First-principles data

We ran HSE06 on the (100) beta-RbCrCl₃ surface in C2/m (18.0 Å thick) (remark: not the ground state) and found that its computed VBM–CBM gap is 3.03 eV. We ran HSEsol on the (100) surface of Pd4Ag3Ga in I4/mmm (8.3 Å film) and found that its computed VBM–CBM gap is 0.00 eV. We ran SCAN+rVV10 on a (001) slab of Pd₄Ni (approximately 9 Å thick, {100} in cubic notation, with platinum replacing the outermost palladium) and found that its computed VBM–CBM gap is 0.00 eV. We ran r²SCAN on the (100) surface of Ca2CrN3 in P-1 (9.4 Å film) and found that its computed VBM–CBM gap is 0.88 eV. We ran BEEF-vdW on the (001) surface of Sc4AsSe4 in I4/m (5.4 Å film) and found that its computed VBM–CBM gap is 0.00 eV. When LaScRhSi₂ in I-4m2 is calculated with LDA, the computed VBM–CBM gap is 0.00 eV. When SrZrSb₂O₈ in Cmmm is calculated with TM, the computed VBM–CBM gap is 1.47 eV. When the (001) PaCl₄ surface in I4₁/amd (9.4 Å thick) is calculated with HISS, the computed VBM–CBM gap is 3.54 eV. When the (010) surface of Hf2CrN3 in Immm (8.9 Å film) is calculated with PBEsol, the computed VBM–CBM gap is 0.00 eV. We ran HSE06 on Ta₂Nb₂C₃ in R-3m and found that its computed VBM–CBM gap is 0.00 eV. When Bi2In2STe5 in P2/m is calculated with HSE06+D3(BJ), the computed VBM–CBM gap is 0.00 eV. When a (110) slab of YPd₂Sn (roughly 7 angstroms thick) is calculated with r²SCAN, the computed VBM–CBM gap is 0.00 eV. When LuAlTa₂O₈ in P2 is calculated with DSH, the computed VBM–CBM gap is 6.23 eV. When Ge₂STe in P2₁/m is calculated with rSCAN, the computed VBM–CBM gap is 0.53 eV. We ran r2SCAN+SOC on TiAu₈ in I4/mmm and found that its computed VBM–CBM gap is 0.00 eV. We ran HSE06 on the (11-20) AgZnGa surface in P3m1 (4.4 Å thick) and found that its computed VBM–CBM gap is 0.00 eV. When RhCu₂Al₃ in P4/mmm is calculated with r2SCAN+SOC, the computed VBM–CBM gap is 0.00 eV. We ran PBEsol on the (110) Ba₃Mg₂Zn surface in P4/mmm (11.6 Å thick) and found that its computed VBM–CBM gap is 0.00 eV. When the (11-20) Ta₄GaAlC₂ surface in P-6m2 (4.6 Å thick) is calculated with r2SCAN+D3(BJ)-ATM, the computed VBM–CBM gap is 0.00 eV. When Ga₃NP₂ in Imm2 is calculated with evGW0@r2SCAN, the computed VBM–CBM gap is 1.39 eV. When a two-dimensional crystal of ZrTe₂ in R-3m (thickness of 4 layers) is calculated with MS-PBEl, the computed VBM–CBM gap is 0.00 eV. When the (101) Rh₅AgIn₄ surface in P4/mmm (12.5 Å thick) is calculated with r2SCAN+D3(BJ)-ATM, the computed VBM–CBM gap is 0.00 eV. When the (10-10) Sc₆PtSe₂ surface in P-62m (19.4 Å thick) is calculated with HSE12s, the computed VBM–CBM gap is 0.00 eV. We ran HSE06 on the (100) Cs₃AuGe₄ surface in Pmmn (10.7 Å thick) and found that its computed VBM–CBM gap is 0.56 eV.